First-principles data

Calculations on an O atom (neighbours Zn at 2.06 Å (which has 4 O), In at 2.08 Å (5 O), In at 2.16 Å (6 O), In at 2.41 Å (6 O)) in InGaZnO4 in the amorphous phase (defect-free, quenched sample 1, 1 eV broadening, energy scale calibrated to ZnO's measured peak) with LAK with a full core hole on r²SCAN geometries (remark: such values missed their lab check; a learned potential made the glass) yield a leading-edge position of the O K-edge XAS at σ_abs = 0.25 Mb of 531.44 eV, an O K-edge XAS centroid (528–548 eV) of 538.14 eV, a 1st peak energy in O K-XANES (of 2 peaks) of 533.2 eV and an O K-edge XAS peak position (peak 2 of 2) of 538.7 eV.